Computed values

Within ωB97M(2) with measured sublimation enthalpies, the reaction Cu(hfac)(cod)(g) + 1/2 CH3CH2OH(g) → Cu(s) + Hhfac(g) + cod(g) + 1/2 CH3CHO(g) (Hhfac: hexafluoroacetylacetone (enol), cod: 1,5-cyclooctadiene, hfac: hexafluoroacetylacetonate) (remark: the same calculation in ωB97M-V missed its lab check) is found to have a ΔH_rxn(298 K) of 0.83 eV. the reaction 5 MoO2Br2(g) + 8 SiHCl3(g) + 18 H2(g) → Mo5Si3(s) + 5 SiBr2(g) + 24 HCl(g) + 10 H2O(g) was studied in CCSD(T) with measured sublimation enthalpies and rev-vdW-DF2's formation energy of the solid, where its ΔH_rxn(298 K) equals 12.63 eV. Within ωB97M(2) with measured sublimation enthalpies, the reaction Rh(acac)(cod)(g) + 21/2 O3(g) → Rh(s) + 11 CO2(g) + 2 CO(g) + 19/2 H2O(g) (acac: acetylacetonate, cod: 1,5-cyclooctadiene) (remark: the same calculation in ωB97M-V missed its lab check) is found to have a ΔH_rxn(298 K) of -86.07 eV. Within ωB97M(2) with measured sublimation enthalpies and rev-vdW-DF2's formation energy of the solid, the reaction Co(iPr-amd)2(g) + 4 SiH3Cl(g) → CoSi2(s) + 2 CH3CH(CH3)NCCH2(g) + 2 SiCl2(g) + 2 CH3CN(g) + C2H4(g) + 9 H2(g) (iPr-amd: N,N'-diisopropylacetamidinate) (remark: the same calculation in ωB97M-V missed its lab check) is found to have a ΔH_rxn(298 K) of 7.31 eV. the reaction TiCpCl3(g) + 7/2 SiH2Cl2(g) → TiSi2(s) + 3/2 SiCl2(g) + 5/2 C2H2(g) + 7 HCl(g) was studied in CCSD(T) with measured sublimation enthalpies and rev-vdW-DF2's formation energy of the solid, where its ΔH_rxn(298 K) equals 12.35 eV. the reaction 5 Al(CH3CH(CH2)CH3)3(g) + Ni(tmeda)Cl2(g) → NiAl3(s) + 2 AlCl(g) + 11 CH3C(CH2)CH3(g) + 6 CH3CCH(g) + C2H2(g) + 2 HCN(g) + 35/2 H2(g) (tmeda: tetramethylethylenediamine) was studied in ωB97M(2) with measured sublimation enthalpies and rev-vdW-DF2's formation energy of the solid (remark: the same calculation in ωB97M-V missed its lab check), where its ΔH_rxn(298 K) equals 28.92 eV. the reaction Sc(acac)3(g) + SiH4(g) → ScSi(s) + 9/2 C2H2(g) + 6 CO(g) + 8 H2(g) (acac: acetylacetonate) was studied in ωB97M-V with measured sublimation enthalpies and rev-vdW-DF2's formation energy of the solid (remark: this method missed its lab check), where its ΔH_rxn(298 K) equals 20.96 eV. the reaction Cu(hfac)(cod)(g) + 3/2 [AlCl3]2(g) + 7/2 H2(g) → CuAl2(s) + Al(hfac)Cl2(g) + cod(g) + 7 HCl(g) (cod: 1,5-cyclooctadiene, hfac: hexafluoroacetylacetonate) was studied in ωB97M(2) with measured sublimation enthalpies and rev-vdW-DF2's formation energy of the solid (remark: the same calculation in ωB97M-V missed its lab check), where its ΔH_rxn(298 K) equals 7.08 eV. the reaction 5 TiF4(g) + 16 Si2Cl6(g) → Ti5Si3(s) + 19 SiCl4(g) + 10 SiCl2F2(g) was studied in CCSD(T) with measured sublimation enthalpies and rev-vdW-DF2's formation energy of the solid, where its ΔH_rxn(298 K) equals -10.47 eV. Within CCSD(T) with measured sublimation enthalpies and rev-vdW-DF2's formation energy of the solid, the reaction NiCp(NO)(g) + 2 SiH4(g) → NiSi2(s) + 1/3 CpH(g) + 2/3 C2H2(g) + HCN(g) + CO(g) + 13/3 H2(g) is found to have a ΔH_rxn(298 K) of -0.90 eV. Within ωB97M(2) with measured sublimation enthalpies, the reaction 1/2 [CoCl2]2(g) + 2 SiH(CH3)3(g) → Co(s) + 2 SiCl(CH3)3(g) + H2(g) (remark: the same calculation in ωB97M-V missed its lab check) is found to have a ΔH_rxn(298 K) of -2.23 eV. the reaction MoI4(g) + 8 SiH3Cl(g) → MoSi2(s) + 4 SiCl2(g) + 2 SiI2(g) + 12 H2(g) was studied in ωB97M-V with measured sublimation enthalpies and rev-vdW-DF2's formation energy of the solid (remark: this method missed its lab check), where its ΔH_rxn(298 K) equals 3.75 eV. Within CCSD(T) with measured sublimation enthalpies, the reaction Pt(CH3)3Cp(g) + 5 chd(g) → Pt(s) + 5 C6H6(g) + CpH(g) + 3 H2(g) + 3 CH4(g) (chd: 1,3-cyclohexadiene) is found to have a ΔH_rxn(298 K) of -4.43 eV. Within ωB97M(2) with measured sublimation enthalpies, the reaction Ni(tmeda)Cl2(g) + HCOOH(g) → Ni(s) + tmeda(g) + CO2(g) + 2 HCl(g) (tmeda: tetramethylethylenediamine) (remark: the same calculation in ωB97M-V missed its lab check) is found to have a ΔH_rxn(298 K) of 1.30 eV. the reaction Ir(MeCp)(chd)(g) + 27/2 O2(g) → Ir(s) + 12 CO2(g) + 9/2 H2(g) + 3 H2O(g) (chd: 1,3-cyclohexadiene) was studied in CCSD(T) with measured sublimation enthalpies, where its ΔH_rxn(298 K) equals -58.17 eV.